According to r2SCAN meta-GGA, Zr5Ru6Al [Immm] has a ρ × λ (worst axis) of 27.7 ×10⁻¹⁶ Ω m².
At the r2SCAN meta-GGA level, PaSc2Co2 [Immm, #71] shows a ρ × λ (worst axis) of 38.6 ×10⁻¹⁶ Ω m².
At the r2SCAN meta-GGA level, SmNiGa4 [Cmcm, #63] shows a ρ × λ (worst axis) of 26.6 ×10⁻¹⁶ Ω m².
At the r2SCAN meta-GGA level, Sc3Se4 [Cmmm, #65] shows a ρ × λ (worst axis) of 28.8 ×10⁻¹⁶ Ω m².
At the r2SCAN meta-GGA level, Mg3Pd2Hg3 [P-62m, #189] shows a ρ × λ (worst axis) of 17.0 ×10⁻¹⁶ Ω m².
At the r2SCAN meta-GGA level, VRh8Pt2 [P-1, #2] shows a ρ × λ (worst axis) of 9.14 ×10⁻¹⁶ Ω m².
At the r2SCAN meta-GGA level, BaAu10In [Pmmm, #47] shows a ρ × λ (worst axis) of 21.5 ×10⁻¹⁶ Ω m².
According to r2SCAN meta-GGA, V2Pd3Au2 [P-1, #2] has a ρ × λ (worst axis) of 23.9 ×10⁻¹⁶ Ω m².